Sr2MgSb2 [Cmc21] | r2SCAN and r2SCAN+rVV10 | high-frequency dielectric constant ε_∞: 8.34 | ionic part of the relative permittivity: 5.82 | RI: 2.89 | optical anisotropy Δn: 0.067 | optical reflectivity at photon energies below E_g: 0.236 | high-frequency polarizability α_∞: 28.6 Å³ per formula unit
LaBiO2Te [I4mm], mobile electrons | HSE06+SOC | absolute Seebeck coefficient S(T = 300 K) at doping level N = 1e+18 cm⁻³: -336 uV/K | absolute Seebeck coefficient S(T = 300 K) at doping level N = 1e+19 cm⁻³: -154 uV/K | absolute Seebeck coefficient S(T = 300 K) at doping level N = 1e+20 cm⁻³: -72 uV/K | absolute Seebeck coefficient S(T = 300 K) at doping level N = 1e+21 cm⁻³: -34 uV/K
AgBiZrS4 [Imma] | r²SCAN | single-axis rms displacement u_rms (Ag, 298 K): 0.141 Å | single-axis rms displacement u_rms (Bi, 298 K): 0.112 Å | single-axis rms displacement u_rms (Zr, 298 K): 0.102 Å | single-axis rms displacement u_rms (S, 298 K): 0.103 Å
ZnInAlTe3Se [P1], mobile electrons | r2SCAN+SOC | absolute Seebeck coefficient S(T = 600 K) at doping level N = 1e+18 cm⁻³: -545 uV/K | absolute Seebeck coefficient S(T = 600 K) at doping level N = 1e+19 cm⁻³: -351 uV/K | absolute Seebeck coefficient S(T = 600 K) at doping level N = 1e+20 cm⁻³: -183 uV/K | absolute Seebeck coefficient S(T = 600 K) at doping level N = 1e+21 cm⁻³: -67 uV/K
triclinic SmBO3 | r²SCAN | u_rms(Sm) along a at 298 K: 0.066 Å | rms vibrational amplitude of Sm in the b direction at 298 K: 0.066 Å | rms displacement of Sm along c at 298 K: 0.063 Å | u_rms(B) along a at 298 K: 0.073 Å | rms vibrational amplitude of B in the b direction at 298 K: 0.073 Å | rms displacement of B along c at 298 K: 0.071 Å
Ni2NbBO6 [Pnma] | r2SCAN+U | net magnetization: 0.00 μB per atom
ZnIn2Te2S2 [P1] | r2SCAN+rVV10 | F_vib(50 K): 27 meV/atom | F_vib(100 K): 22 meV/atom | F_vib(200 K): -2 meV/atom | F_vib(298 K): -36 meV/atom | F_vib(600 K): -185 meV/atom | F_vib(1000 K): -442 meV/atom
Zn3Ta2O8 [C2/c] | HSE06 | high-frequency dielectric constant ε_∞: 3.87 | RI: 1.97 | optical anisotropy Δn: 0.066 | optical reflectivity at photon energies below E_g: 0.106 | high-frequency polarizability α_∞: 18.6 Å³ per formula unit